Simulation summary

[DFT-r2SCAN] PdNiAs (space group P-62m): lowest optical phonon at the zone centre (negative if imaginary) = 77.69 cm⁻¹
[DFT-PBEsol] delafossite CuGaO₂ (space group R3̄m): lowest optical phonon at the zone centre (negative if imaginary) = 130.6 cm⁻¹, mean electronic relative permittivity = 5.934, long-wavelength refractive index (mean over directions) = 2.436, birefringence (extraordinary less ordinary index) = -0.293
[DFT-HSE06] Mo₂PtNi (space group Pmm2): lowest optical phonon at the zone centre (negative if imaginary) = 109.8 cm⁻¹
[DFT-PBEsol] C15 NbCo₂ (space group Fd3̄m), uniaxial strain ε = +3% along [111]: lowest optical phonon at the zone centre (negative if imaginary) = -83.16 cm⁻¹